First-principles data

Crystal & Space group & System & Functional & Remark & Result & measured \\
\hline
InCa₃N & Pm3̄m, cubic & - & r2SCAN & - & ΔEf -0.78 eV/atom & - \\
Cu₂SCl & R3m, rhombohedral & - & r2SCAN, for the best-conducting or the mean polarisation & - & lowest plasmon energy for the electric field along the most conductive direction or averaged over directions 2.08 eV & - \\
NiCoSc₂(110) slab & Fm3̄m, cubic & - & r2SCAN+rVV10 & - & surface formation energy 1.94 J/m^2 & - \\
Mg4VO5 & P63/mmc & - & Boltzmann equation in r2SCAN+U & - & relative contribution of phonon coherences to the lattice thermal conductivity at 300 K (BTE, r2SCAN+U) 4.45 %; average frequency-normalised phonon broadening at 300 K from r2SCAN+U Boltzmann transport calculations 0.69 % & - \\
Co₆Mn₅Ge & Immm, orthorhombic & - & r2SCAN & - & net magnetic moment μ 1.75 μB/atom & - \\
Be₇ZnO₈ & P3m1, trigonal & temperature: 300 & Boltzmann equation in r2SCAN & - & mean phonon thermal conductivity at 300 K calculated with the r2SCAN functional 45.0 W m⁻¹ K⁻¹; lowest directional κL at 300 K (r2SCAN, phonon BTE) 41.70 W m⁻¹ K⁻¹; ratio of largest to smallest principal lattice thermal conductivity at 300 K from the phonon Boltzmann equation at the r²SCAN level 1.24; mean phonon Γ/ω at 300 K (r2SCAN BTE) 0.41 % & - \\
Ga₂SiAs & P4̄m2, tetragonal & - & r2SCAN & - & ΔEf -0.06 eV/atom & - \\
barium zinc orthosilicate & Pna2₁, orthorhombic & - & r2SCAN & - & ΔEf -2.79 eV/atom & - \\
germanium disulfide & P4̄m2, tetragonal & - & r2SCAN & - & B0 23 GPa & GeS2 (amorphous): bulk modulus = 13.5 GPa \\
Bi₂Sr₃O(120) slab & Pbam, orthorhombic & - & r2SCAN+rVV10 & - & surface formation energy 0.66 J/m^2 & - \\
InLa₅S₄ & I4/m, tetragonal & - & PBEsol & - & calculated E_gap 0.00 eV & - \\
ZrCu & Pm-3m & - & r2SCAN & - & site magnetic moment (max.) 0.41 μB; μ_0M_s 0.26 T; unsigned degree of spin polarisation at EF 3 %; min(E_non-FM) − EFM 13 meV per magnetic atom & - \\
Mo₂Ta₂C₃(101) slab & C2/m, monoclinic & - & r2SCAN & - & surface formation energy 2.05 J/m^2 & - \\
Nd₂Xe₅F₄₆As₆ & C2/m, monoclinic & - & HSE06 & 4f levels left out & calculated direct band gap 4.83 eV; calculated band gap with SOC 4.69 eV & - \\
HfEr₂SeS₄ & Pnma, orthorhombic & - & r2SCAN & - & ΔEf -2.12 eV/atom & - \\
NbScB₂ & Amm2, orthorhombic & - & PBEsol & - & ΔEf -0.65 eV/atom & - \\
Bi₃Tl & Im3̄m, cubic & - & r2SCAN+rVV10 & - & B0 49 GPa & - \\
ordered Mg₀.₅Zn₀.₅Br₂ & P2/m, monoclinic & - & r2SCAN & - & ΔEf -1.34 eV/atom & - \\
Bi₄Hf₃CsAs & P6/mmm, hexagonal & - & r2SCAN & - & B0 28 GPa & - \\
Ta₃B₂S₃ & P3m1, trigonal & - & isotropic Eliashberg theory in r2SCAN & - & Tc (iso. Eliashberg, r2SCAN) 0.2 K & - \\
Al₂SrGeO₆ & C2/m, monoclinic & - & r2SCAN & - & B0 123 GPa & - \\
Al4Si3O12 & I-42d & temperature: 300 & HSE06 & - & component of the lattice thermal conductivity tensor along c at 300 K (DFT-HSE06, BTE) 15.68 W m⁻¹ K⁻¹ & - \\
cobalt digermanide(311) slab & Cmce, orthorhombic & nonmagnetic calculation & r2SCAN & - & workfunction 4.69 eV & - \\
Be₂RuSi & Fm3̄m, cubic & - & r2SCAN & - & density 5.92 g/cm^3; formation energy with respect to competing phases 497 meV/atom; cohesive energy of the solid 4.66 eV/atom; electronic DOS g(EF) 0.50 per eV per atom & - \\
WTa₉ & Cmmm, orthorhombic & - & PBEsol & - & phonon contribution to the resistivity at T = 300 K along the best-conducting axis 12.57 μΩ cm; electrical resistivity anisotropy ratio (max/min) 1.59; electron-phonon resistivity at 77 K in the Ziman approximation 2.82 μΩ cm; phonon-limited temperature coefficient of resistivity α (300 K) 0.351 % per K; Drude relaxation time at 300 K 5.3 fs; DFT-PBEsol intraband plasma frequency 7.76 eV & - \\
cadmium diarsenide & Aea2, orthorhombic & - & r2SCAN+rVV10 & - & modulus of rigidity (G) 22 GPa; Young's modulus 58 GPa & - \\
ScAlTeO6 & P312 & temperature: 300 & Boltzmann equation in PET-MAD, on a structure that the potential relaxed and DFT didn't & - & direction-averaged lattice thermal conductivity at 300 K from the phonon BTE with a machine-learning interatomic potential 13.82 W m⁻¹ K⁻¹; largest principal value of the lattice thermal conductivity tensor at 300 K (machine learning interatomic potential, phonon BTE) 15.14 W m⁻¹ K⁻¹; lowest directional lattice thermal conductivity at 300 K from the Boltzmann transport equation with a machine-learning interatomic potential 11.18 W m⁻¹ K⁻¹; max-to-min anisotropy ratio of the phonon thermal conductivity at 300 K from BTE calculations with a machine-learned force field 1.35; MLIP-BTE average κ_lat at 300 K with no isotope scattering 14.05 W m⁻¹ K⁻¹; MLIP-BTE average phonon linewidth normalized by frequency at 300 K 0.90 % & - \\
KBaCu2Sb2 & P4mm & - & the Boltzmann equation for a metal (on r2SCAN's electron-phonon coupling, with PBEsol's spin-orbit correction) & - & electronic mean free path ℓ at T = 300 K from r²SCAN, with any spin–orbit coupling correction included 4.2 nm; r2SCAN electron-phonon resistivity at 300 K, SOC-corrected where applicable 79.35 μΩ cm; line resistivity at 8 nm linewidth and 300 K (square cross-section, r2SCAN with any spin-orbit coupling correction) 77.1 μΩ cm; Drude momentum relaxation time of electrons at 300 K in r2SCAN, with any spin-orbit coupling correction included 10.8 fs; electrical resistivity anisotropy ratio (max/min) 9.35; phonon contribution to the resistivity at T = 300 K along the best-conducting axis 55.73 μΩ cm & - \\
In₃AuPd₂Ti₃Li₂ & P3m1, trigonal & - & HSEsol & with spin-orbit coupling & formation energy with respect to competing phases 41 meV/atom & - \\
ordered Cs₀.₂₅Rb₀.₇₅IrTaO₆ & Pmm2, orthorhombic & - & r2SCAN & - & mean atomic volume 15.2 Å³/atom & - \\
Cd₂BaSb₂ & Pnma, orthorhombic & temperature: 300 & r2SCAN & - & c-axis lattice thermal conductivity at 300 K from the Boltzmann transport equation with r2SCAN 0.51 W m⁻¹ K⁻¹ & - \\
Cu₃CaO₄ & Pm3̄n, cubic & - & r2SCAN+U & - & modulus of rigidity (G) 70 GPa; Young's modulus 184 GPa & - \\